an O vacancy near the interface of orthorhombic HfO2(100) on amorphous SiO2 (0.3 Å into the orthorhombic HfO2 from interface 1, total charge 0, reaction: the O vacancy + H2 → 2 H on its cations) was studied in r2SCAN + harmonic transition-state theory (remark: one path at one site in one model; the bonds that change differ from those named; only H's modes are counted; no tunnelling; not checked against measurements), where its kinetic isotope effect on the forward rate, hydrogen over deuterium (at 125 °C) equals 2.0, its kinetic isotope effect on the forward rate, hydrogen over deuterium (at 400 °C) equals 2.0, its kinetic isotope effect on the reverse rate, hydrogen over deuterium (at 125 °C) equals 2.6 and its kinetic isotope effect on the reverse rate, hydrogen over deuterium (at 400 °C) equals 1.9.
Si dangling-bond defect of the Si_2O≡Si type near the interface of HfSiO4 on Si(001) (0.7 Å into the Si from interface 1, the upper (001) face of Si against HfSiO4, total charge 0, reaction: Si-H + HF → Si-F + H2) was studied in r2SCAN + harmonic transition-state theory (remark: one path at one site in one model; only H's modes are counted, with one too many at the saddle; no tunnelling; not checked against measurements), where its kinetic isotope effect on the forward rate, hydrogen over deuterium (at 125 °C) equals 1.4, its kinetic isotope effect on the forward rate, hydrogen over deuterium (at 400 °C) equals 1.0, its kinetic isotope effect on the reverse rate, hydrogen over deuterium (at 125 °C) equals 1.0 and its kinetic isotope effect on the reverse rate, hydrogen over deuterium (at 400 °C) equals 1.0.
an O vacancy near the interface of GeO2 on Ge(001) (0.6 Å into the amorphous GeO2 from interface 1, total charge 0, reaction: among the atoms of Ge-Ge + NH3, a step that breaks N-H and forms Ge-H) was studied in r2SCAN + harmonic transition-state theory (remark: one path at one site in one model; a more direct path may be much lower; an end point may not be fully relaxed; the path dips below its start; only H's modes are counted; no tunnelling; not checked against measurements), where its kinetic isotope effect on the forward rate, hydrogen over deuterium (at 125 °C) equals 4.7 and its kinetic isotope effect on the forward rate, hydrogen over deuterium (at 400 °C) equals 2.5.
A Si dangling bond (backed by three Si, a centre of the Pb family) near the interface of Si0.75Ge0.25(110)/SiO2 interface with Si0.75Ge0.25 pseudomorphically strained to Si (0.7 Å into the Si0.75Ge0.25 from interface 2, total charge 0, reaction: Si-H + HF → Si-F + H2) was studied in r2SCAN + harmonic transition-state theory (remark: one path at one site in one model; an end point may not be fully relaxed; only H's modes are counted; no tunnelling; not checked against measurements), where its kinetic isotope effect on the forward rate, hydrogen over deuterium (at 125 °C) equals 3.0 and its kinetic isotope effect on the forward rate, hydrogen over deuterium (at 400 °C) equals 2.1.
Within r2SCAN + harmonic transition-state theory, V_O near the Si4O5N2/Si(001) interface (0.3 Å into the amorphous Si4O5N2 from interface 1, total charge 0, reaction: Si-Si + H2S → Si-SH + H-Si) (remark: one path at one site in one model; only H's modes are counted; no tunnelling; not checked against measurements) is found to have a kinetic isotope effect on the forward rate, hydrogen over deuterium (at 125 °C) of 3.0, a kinetic isotope effect on the forward rate, hydrogen over deuterium (at 400 °C) of 2.1, a kinetic isotope effect on the reverse rate, hydrogen over deuterium (at 125 °C) of 2.4 and a kinetic isotope effect on the reverse rate, hydrogen over deuterium (at 400 °C) of 1.8.
Within r2SCAN + harmonic transition-state theory, a Ge dangling bond backed by two Si and one Ge near the interface of SiO2 on relaxed Si0.5Ge0.5(001) (0.5 Å into the Si0.5Ge0.5 from interface 2, total charge 0, reaction: Ge-H → H in one of that atom's back bonds) (remark: one path at one site in one model; only H's modes are counted, with one too many at the saddle; no tunnelling; the same calculation in HSE06 missed its lab check) is found to have a kinetic isotope effect on the forward rate, hydrogen over deuterium (at 125 °C) of 1.3 and a kinetic isotope effect on the forward rate, hydrogen over deuterium (at 400 °C) of 1.1.
an O vacancy near the interface of HfO2/SiO2 on Si0.75Ge0.25(001) strained to Si (0.7 Å into the amorphous SiO2 from interface 1, the upper (001) face of Si0.75Ge0.25 against SiO2, total charge 0, reaction: Si-Si + H2O → Si-OH + H-Si) was studied in r2SCAN + harmonic transition-state theory (remark: one path at one site in one model; only H's modes are counted, with one too many at the saddle; no tunnelling; not checked against measurements), where its kinetic isotope effect on the forward rate, hydrogen over deuterium (at 125 °C) equals 2.1, its kinetic isotope effect on the forward rate, hydrogen over deuterium (at 400 °C) equals 1.5, its kinetic isotope effect on the reverse rate, hydrogen over deuterium (at 125 °C) equals 1.1 and its kinetic isotope effect on the reverse rate, hydrogen over deuterium (at 400 °C) equals 1.0.